DFT results

- amorphous SiO2 of ordinary density, built by bond switching, one Kr atom, at one cell's bottleneck, in a ring of 8 Si and 8 O atoms, centred 2.04 Å from the nearest atom of the undisturbed glass, closest contact Kr to O 2.70 Å, at the transition state: r2SCAN+rVV10 (remark: the glass is a bond-switching model) harmonic wavenumber of the guest with the glass held still (highest mode) 190 cm-1, harmonic wavenumber of the guest with the glass held still (2nd highest mode) 90 cm-1
- carbon-doped oxide (SiCOH) with two CH3 for every three Si (amorphous Si₂₇C₁₈O₄₅H₅₄ model), one triplet O2 molecule, solute at rest in its lowest-energy site in one amorphous cell, centred 2.82 Å from the nearest atom of the solute-free host, minimum solute–host separation r(O–H) = 2.61 Å: r2SCAN+rVV10 (remark: the glass is a bond-switching model; the search can miss sites where the gas takes an electron or reacts) harmonic wavenumber of the guest with the glass held still (highest mode) 1630 cm-1, harmonic wavenumber of the guest with the glass held still (2nd highest mode) 80 cm-1, harmonic wavenumber of the guest with the glass held still (3rd highest mode) 80 cm-1, harmonic wavenumber of the guest with the glass held still (4th highest mode) 60 cm-1, harmonic wavenumber of the guest with the glass held still (5th highest mode) 50 cm-1, harmonic wavenumber of the guest with the glass held still (6th highest mode) 40 cm-1
- amorphous SiC:H with a hydrogen content of 42 at.% (simulation cell Si₄₀C₄₄H₆₀), one Xe atom, in the transition state at the diffusion bottleneck of one model cell, within a ring of 14 silicon and 11 carbon atoms, centred 1.14 Å from the nearest atom of the undistorted glass, with a closest contact of 2.35 Å between Xe and H: r2SCAN+rVV10 (remark: the glass is a bond-switching model) harmonic wavenumber of the guest with the glass held still (highest mode) 160 cm-1, harmonic wavenumber of the guest with the glass held still (2nd highest mode) 140 cm-1
- amorphous hydrogenated silicon with 10 at.% hydrogen content (simulated as H₁₂Si₁₀₈), one CO2 molecule, solute at rest in its lowest-energy site in one amorphous cell, centred 2.11 Å from the nearest atom of the solute-free host, minimum solute–host separation r(O–H) = 2.26 Å: r2SCAN+rVV10 (remark: a learned potential made the glass; for the intact gas, which may also react with the glass) harmonic wavenumber of the guest with the glass held still (7th highest mode) 150 cm-1, harmonic wavenumber of the guest with the glass held still (8th highest mode) 90 cm-1, harmonic wavenumber of the guest with the glass held still (9th highest mode) 80 cm-1
- hydrogenated amorphous carbon (a-C:H) with 36% H (modelled as C96H54), one triplet O2 molecule, at one cell's lowest site, centred 2.88 Å from the nearest atom of the undisturbed glass, closest contact O to H 2.67 Å, at rest: r2SCAN+rVV10 (remark: the glass is a bond-switching model; the search can miss sites where the gas takes an electron or reacts; another electronic state may be lower) harmonic wavenumber of the guest with the glass held still (highest mode) 1490 cm-1, harmonic wavenumber of the guest with the glass held still (2nd highest mode) 70 cm-1, harmonic wavenumber of the guest with the glass held still (3rd highest mode) 60 cm-1, harmonic wavenumber of the guest with the glass held still (4th highest mode) 40 cm-1, harmonic wavenumber of the guest with the glass held still (5th highest mode) 30 cm-1
- a-SiOCN (11 at.% H, Si₄₀O₄₀N₁₈C₁₀H₁₄ supercell), one CH4 molecule, solute at rest in its lowest-energy site in one amorphous cell, centred 2.79 Å from the nearest atom of the solute-free host, minimum solute–host separation r(H–H) = 2.25 Å: r2SCAN+rVV10 (remark: the glass is a bond-switching model) harmonic wavenumber of the guest with the glass held still (13th highest mode) 130 cm-1, harmonic wavenumber of the guest with the glass held still (14th highest mode) 90 cm-1
- Si₂N₂O with an amorphous structure, one H2O molecule, solute at rest in its lowest-energy site in one amorphous cell, centred 2.35 Å from the nearest atom of the solute-free host, minimum solute–host separation r(H–O) = 1.79 Å: r2SCAN+rVV10 (remark: a learned potential made the glass; for the intact gas, which may also react with the glass) harmonic wavenumber of the guest with the glass held still (7th highest mode) 310 cm-1, harmonic wavenumber of the guest with the glass held still (8th highest mode) 260 cm-1, harmonic wavenumber of the guest with the glass held still (9th highest mode) 220 cm-1
- a-SiOC (9 at.% C, H-free, Si₄₂C₁₀O₆₄ supercell), one Xe atom, solute at rest in its lowest-energy site in one amorphous cell, centred 3.46 Å from the nearest atom of the solute-free host, minimum solute–host separation r(Xe–O) = 3.49 Å: r2SCAN+rVV10 (remark: the glass is a bond-switching model) harmonic wavenumber of the guest with the glass held still (highest mode) 50 cm-1, harmonic wavenumber of the guest with the glass held still (2nd highest mode) 40 cm-1, harmonic wavenumber of the guest with the glass held still (3rd highest mode) 30 cm-1
- amorphous hydrogenated silicon nitride (SiN:H) with 20 atomic percent hydrogen (simulation cell Si₄₄N₆₂H₂₆), one Ne atom, in the transition state at the diffusion bottleneck of one model cell, within a ring of 8 silicon and 8 nitrogen atoms, centred 1.87 Å from the nearest atom of the undistorted glass, with a closest contact of 2.12 Å between Ne and H: r2SCAN+rVV10 (remark: the glass is a bond-switching model; the barrier is only a lower bound for its path; the top is approximate, as no saddle converged) harmonic wavenumber of the guest with the glass held still (highest mode) 320 cm-1, harmonic wavenumber of the guest with the glass held still (2nd highest mode) 250 cm-1
- fluorosilicate glass (SiOF) with 7% F (modelled as Si36F8O68), one Xe atom, at one cell's bottleneck, in a ring of 11 Si and 11 O atoms, centred 1.55 Å from the nearest atom of the undisturbed glass, closest contact Xe to F 2.80 Å, at the transition state: r2SCAN+rVV10 (remark: the glass is a bond-switching model) harmonic wavenumber of the guest with the glass held still (highest mode) 150 cm-1, harmonic wavenumber of the guest with the glass held still (2nd highest mode) 90 cm-1
- organosilicate glass (SiCOH) with one methyl group to each Si (modelled as Si22C22O33H66), one H2O molecule, at one cell's lowest site, centred 2.29 Å from the nearest atom of the undisturbed glass, closest contact H to O 2.09 Å, at rest: r2SCAN+rVV10 (remark: the glass is a bond-switching model) harmonic wavenumber of the guest with the glass held still (7th highest mode) 140 cm-1, harmonic wavenumber of the guest with the glass held still (8th highest mode) 120 cm-1, harmonic wavenumber of the guest with the glass held still (9th highest mode) 100 cm-1